Computed values

When Ir_i in amorphous Si3N4 (+3 charge state, Fermi level at the middle of the gap, averaged over supercells using the most stable site in each) is calculated with DD-PBE0 on r2SCAN geometries (remark: not checked against measurements; a learned potential made the glass; charge or spin leaves the guest in some cells; an electronic state is unsure; the guest binds to a flaw of the glass in some cells), the solution energy (atomic Ir reference) is -1.11 eV.

We ran RPBE//rev-vdW-DF2 on AlH3(N(CH3)3)* on Al-terminated Al3Ta(110) (remark: the same calculation in rev-vdW-DF2 missed its lab check) and found that its adsorption energy (negative values indicate binding) is -0.76 eV and its energy of formation from Al(s), CH4(g), NH3(g) and H2(g) is 2.61 eV.

We ran RPBE ΔSCF on r2SCAN+rVV10 geometries on a surface W atom (bonded to 2 H and 10 W, and to C and Hf of the adsorbate; 0.1 Å above the adsorbate-free surface's top heavy atom) beside reacted HfCp2Cl2 (split into C10H9ClHf (on W), H (on W) and Cl (on W)) on bare W(110) slab (coverage 0.88 × 10¹⁴ cm⁻²) (remark: its lab check passed, but had no case like this; other products may be lower) and found that its W 4f7/2 binding energy (referenced to the Fermi level, calibrated to one measured line) is 31.41 eV and its XPS chemical shift of W 4f7/2 from the substrate component is 0.02 eV.

We ran HSE06 + Boltzmann transport with a constant mean free path on SrAlGe (P-6m2, hexagonal) (r2SCAN-relaxed structure) (remark: not checked against measurements; the lattice has imaginary phonons at 295 K in one or more functionals) and found that its transverse orbital magnetoresistance Δρ/ρ at Bλ = 100 T nm (averaged over three axes) is 0.48 %, its transverse orbital magnetoresistance Δρ/ρ at Bλ = 1000 T nm (averaged over three axes) is 23 %, its orbital Δρ/ρ (B ∥ I, three-axis average, Bℓ = 100 T nm) is 0.24 % and its orbital Δρ/ρ (B ∥ I, three-axis average, Bℓ = 1000 T nm) is 12 %.

We ran PBE0-D3(BJ)/SMD//B3LYP-D4 on the Si-N bond-breaking reaction in wet etching of silicon nitride (modeled as a Si(NH2)2(OH)-NHSiH3 cluster) by aqueous OH⁻ with N(CH3)4⁺ (microsolvated by 3 additional H2O, c(preassociated etchant) = 1 mol/L, competing associative path, not the lowest path found) (remark: this method missed its lab check; ωB97M-V's Si-N barriers are far below those from measured etch rates) and found that its free energy of activation ΔG_act (25 °C, max. rise from reactants or any prior minimum) is 67.1 kJ/mol.

When vacant O site near the boundary between non-crystalline HfO2 and non-crystalline In2O3 (a-In2O3 side, 0.5 Å from interface 2, local coordination 1 Hf + 2 In, Fermi level at the valence band maximum of a-In2O3, O2 molecule reference) is calculated with DFT-HSE06 (remark: one site in one model; a nearby site is lower; a lower state of another sort isn't counted; not converged with the cell's size; a lower structure may be missing; not checked against measurements), the ΔH_f (q = +2) is -2.07 eV.

When an O atom (bonded to 4 Zn at 1.91 to 2.10 Å) in a-GaZnO (Ga:Zn = 1:5) (quenched sample no. 1, free of defects) is calculated with HSE06 on r2SCAN geometries (remark: such values missed their lab check; a learned potential made the glass), the ¹⁷O NMR quadrupolar coupling parameter C_Q is 2.87 MHz.

When the gas-phase dissociation c-C4H8 → C4H7 (SMILES [CH]1CCC1) + H (parent molecule: cyclobutane) is calculated with B2GP-PLYP-D3(BJ)//ωB97X-D3(BJ) (remark: not checked against measurements), the bond dissociation energy D_0 is 4.13 eV.

We ran r2SCAN with spin–orbit coupling + Boltzmann transport with a constant mean free path on KHg2 (Imma, orthorhombic) (r2SCAN-optimized geometry with lattice parameters a < b < c) (remark: the same calculation in r2SCAN missed its lab check) and found that its ordinary R_H at 295 K (H ∥ a, low-field limit, negative if electron-like) is -2.10 ×10⁻¹⁰ m³/C, its normal Hall coefficient at 295 K (low field along b, negative for n-type conduction) is -3.89 ×10⁻¹⁰ m³/C, its ordinary weak-field Hall coefficient at 295 K with the field along the c axis (negative for electron-like carriers) is -2.21 ×10⁻¹⁰ m³/C and its ordinary R_H at 295 K (low-field limit, directional average, negative if electron-like) is -2.73 ×10⁻¹⁰ m³/C.

When Sn on Si's site next to interstitial Si in diamond cubic Si (Fd-3m) (charge +2, C2v symmetry) is calculated with DFT-r2SCAN, the mean separation of the defect's silicon atom from 4 neighbouring silicon atoms in a cell of 64 lattice sites sampled at one k-point is 2.468 Å and the net spin magnetic moment is 0 Bohr magnetons.

When Cu3Au-type TiIr3 (single-crystalline, (110) top surface, in-plane current with I ⟂ [001], specularity parameter p = 0 at all surfaces) is calculated with r2SCAN + a Boltzmann size-effect model (remark: not checked against measurements; its bulk resistivity comes from a calculation that missed its lab check), the 295 K resistivity of a square nanowire, 5 nm × 5 nm cross-section is 29.0 uOhm cm, the 295 K resistivity of a square nanowire, 10 nm × 10 nm cross-section is 20.7 uOhm cm and the 295 K resistivity of a square nanowire, 20 nm × 20 nm cross-section is 16.5 uOhm cm.

We ran RPBE//rev-vdW-DF2 on the reaction HfCl* → Hf* + Cl* on Si-terminated HfSi(210) (axes b < c < a) and found that its E_a from the adsorbed reactant is 1.25 eV.